Simulation summary

[r²SCAN+D3(BJ)+SOC] AcFBrI (R3m): calculated bandgap energy = 3.73 eV
[r2SCAN meta-GGA] Co3Ni (P63/mmc), neutral H interstitial, 24-atom cell: maximum host-atom displacement = 0.042 Å
[r2SCAN meta-GGA] monoclinic Al3 Ga1 In4 N8 (#8), neutral missing N atom (site 6 of 8), 32 atoms/cell: average outward displacement of the defect's nearest neighbors = 0.075 Å, maximum host-atom displacement = 0.634 Å
[GGA-PBEsol] ZrTiO4 (Cm): volume per atom = 13.3 Å3/atom
[DFT-LDA] monoclinic S1 Se2 Y2 (#12): volume per atom = 25.7 Å3/atom
[DFT-LDA] tetragonal Ga1 N4 P1 Zn2 (100) (#82), t_film = 6.7 Å (remark: doubtful: the cell's symmetry or starting geometry may have kept it from a lower structure): calculated bandgap energy = 0.22 eV
[GGA-PBEsol] hexagonal Ag6 Al4 Y1 (#187), neutral missing Al atom (10-fold site), 33-atom cell, μi = μi(pure element) (remark: doubtful): formation energy E_f = 1.38 eV
[HSE06 hybrid DFT] tetragonal ordered In0.4Al0.6Sb (#119): calculated min. direct gap = 1.374 eV
[BLYP] Y3NiZn2Al3 (P-62m) (remark: doubtful: it includes the strain energy of another functional's geometry): enthalpy of formation = -0.60 eV per atom
[r²SCAN+SOC] A15 Mo3Pt (#223), Ga-for-Pt substitution, 1 out of 8: substitution energy = -0.34 eV
[B3LYP] orthorhombic Cd1 Mg1 Se4 Zn2 (#25): calculated largest spacing between adjacent energy levels near the Fermi level = 2.557 eV, calculated energy separation between the highest filled and lowest empty states = 2.557 eV
[SevenNet-0 (machine-learned potential)] orthorhombic Ba3 F12 Mg2 Pb1 (#38): ω_max(Γ) of the simulation cell = 491.7 cm-1, mixing energy relative to Ba2MgF6 and Pb2MgF6 in the I4/mmm structure = -16.11 meV atom⁻¹
[HSE12] Sr3AlO (Pm-3m): calculated bandgap energy = 0.00 eV
[GGA-PBEsol] orthorhombic Pd1 Sr1 Zn1 (#62): electronic DOS in a window of about ±0.4 eV centered on the Fermi energy = 0.408 states/eV per atom, Voigt–Reuss–Hill shear modulus = 24.89 GPa, VRH Young's modulus = 65.83 GPa, Poisson's ratio from the Hill-averaged bulk and shear moduli = 0.322, longitudinal wave velocity of the polycrystalline aggregate = 3.772 km/s, vt (polycrystal) = 1.931 km/s
[r2SCAN meta-GGA] WC-type NbN (P-6m2), Zn substituting for Nb, 25% Zn: length of lattice vector a = 2.961 Å, unit-cell parameter c = 2.818 Å, ⟨dNN⟩ (dopant site, 6-fold coordination) = 2.254 Å, relative change in volume per atom = -1.255 %
[TASK] tetragonal C1 Hf4 N4 Ti1 (#87), neutral native N interstitial, 30 atoms/cell: electronic DOS in a window of about ±0.4 eV centered on the Fermi energy = 0.300 states/eV per atom
[r²SCAN+rVV10] tetragonal Au1 Ni1 Pd2 (110) (#123), t_film = 7.9 Å: workfunction = 5.09 eV
[HSE06 hybrid DFT] hexagonal Cu1 Ni3 Y2 (#194), neutral missing Ni atom, 36 atoms/cell: electronic DOS in a window of about ±0.4 eV centered on the Fermi energy = 0.417 states/eV per atom
[r2SCAN meta-GGA] orthorhombic As4 La1 Y3 (#65), neutral missing As atom (next to 2 La and 4 Y), 48-atom cell, μi = μi(pure element): formation energy E_f = 3.62 eV
[vdW-DF-cx] rhombohedral B4 Ga1 P5 (#160), Sn-for-Ga substitution, 1 out of 4: electronic DOS in a window of about ±0.4 eV centered on the Fermi energy = 0.148 states/eV per atom
[HSE06+D3] monoclinic Ge1 S4 Se4 Sn3 (#6), nanosheet, thickness 1 layer: energy of cleavage = 0.22 J/m²
[DFT-LDA] VS (P-6m2), (11-20) surface, 9.3 Å film: electronic DOS in a window of about ±0.2 eV centered on the Fermi energy = 0.805 states/eV per atom, spin polarization near the Fermi level = 0.11 %, highest spin moment of any atom = 1.835 Bohr magnetons
[r2SCAN meta-GGA] monoclinic Mo2 S10 Ta2 W1 (#8): electronic DOS in a window of about ±0.4 eV centered on the Fermi energy = 0.316 states/eV per atom
[HSE06 hybrid DFT] tetragonal Ni2 Sb2 Y1 (100) (#129), t_film = 4.4 Å: calculated bandgap energy = 0.00 eV